compound & symmetry & case & functional & remark & result \\
\hline
LuAlO₃ & R3c & - & HSE06@PBE & - & calculated electronic band gap 7.06 eV \\
Al2NiAg & R3m & - & MACE-MPA-0 (machine-learned potential) & - & elastic constant C44 35.40 GPa; Hill-averaged Poisson ratio 0.350; longitudinal wave velocity of the polycrystalline aggregate 4.947 km s⁻¹; v_t (polycrystal) 2.374 km s⁻¹; elastic-constant Debye temperature T_D 321.9 K \\
In₂Cr₂O₇ & R3̄m & - & PBE+U & - & V/N 11.3 Å3/atom \\
FeGeSSe & Pmc21 & - & MACE-MPA-0 (machine-learned potential) & not the ground state & bulk modulus B_0 39 GPa \\
Cd2Hg2S3Te & P3m1 & - & DFT (PBEsol) & - & heat of formation -0.35 eV atom⁻¹ \\
ScB₃N₄ & P3m1 & - & DFT (PBEsol) & - & wavenumber of the lowest-lying optical phonon at the Brillouin zone centre (negative if imaginary) -43.70 1/cm; orientationally averaged electronic relative permittivity ε_r,∞ 7.157; mean long-wavelength refractive index 2.675 \\
HfGeW₂O₁₀ & Pmm2 & -3% (001) biaxial strain & DFT (PBEsol) & doubtful: the gap is so narrow that the bands may be crossed or inverted & calculated lowest direct bandgap 0.359 eV \\
YScTa₂O₈ & P2 & -1.6% axial strain in the [010] direction & DFT (PBEsol) & - & strain energy 1.029 meV/atom; uniaxial normal stress (compression negative) -1.366 GPa \\